DFT results

Formula & Method & Remark & Result \\
\hline
amorphous Al0.8Hf0.2O0.97N0.42 on GaN & r2SCAN with hybrid band edges & a learned potential made the glass & hole barrier height 0.286 eV \\
KxNa1−xTaO3 (x = 0.5)/Sr0.5Pb0.5Hf0.5Ti0.5O3 interface, (001) orientation, at the in-plane lattice constant of SrTiO3 & a dielectric-dependent hybrid with spin–orbit coupling & this method failed a lab check: barrier for electrons & CBO (Sr0.5Pb0.5Hf0.5Ti0.5O3 − K0.5Na0.5TaO3) 0.631 eV \\
Ni2B(101) on a Ca3AsN(100) substrate & r2SCAN+rVV10 & - & shortest distance across the interface 2.01 Å; interface dipole (ID) 3.13 eV \\
LiZn(111) on an AlTaO4(010) substrate & r2SCAN+rVV10 & - & shortest distance across the interface 1.89 Å; interface dipole (ID) -0.39 eV \\
I4/mmm TiAl3(101) on P42/mnm MnF2(101) & r2SCAN+rVV10 & - & shortest distance across the interface 2.12 Å; interface dipole (ID) 0.21 eV \\
TiAl deposited on ZnS(001) & DFT (r2SCAN) & - & specific interface energy γi -0.05 J/m² \\
SrTiO3(110)/HfSe3(001) heterointerface & r2SCAN+rVV10 with HSE06 band edges & - & VBO (SrTiO3 − HfSe3) -1.78 eV; CBO (SrTiO3 − HfSe3) 0.73 eV \\
NbAu2 deposited on InP(100) & DFT (r2SCAN) & - & specific interface energy γi 0.96 J/m² \\